Computed values

Formula, Case, Method, Remark, log10 of the uptake rate on TiN(100) over that on Al2O3 at 350 °C
bare TiN(100) versus amorphous Al2O3 with 7.2 OH per nm², "initial uptake of tricarbonyl(cycloheptatriene)molybdenum after the inhibitor butanal (100 Pa; a full layer wherever it stays), precursor at 10 Pa", transition-state theory on rev-vdW-DF2//r²SCAN+rVV10 (no better than guessing on published processes), "this method missed its lab check on sticking probabilities; first steps on ideal surfaces, not a film's selectivity; one patch of a glass that a learned potential made; the slab has a lower form; this approach missed its lab check on selectivity; uptake on Al2O3 is rough; uptake on TiN(100) may be too low", -19.6